First-principles data

| formula | symmetry | theory | volume of the MLFF-optimized structure without DFT optimization [A^3/atom] | MLIP formation energy (MLIP-relaxed structure, no DFT relaxation) [eV atom⁻¹] | MLP-predicted formation energy with respect to competing phases for a structure relaxed by the MLP only, without DFT [meV atom⁻¹] |
|---|---|---|---|---|---|
| Y₉Zr₄Rh₄Bi₁₃ | No. 8 | a learned potential, on a structure that the potential relaxed and DFT didn't | 26.95 | -0.896 | 57 |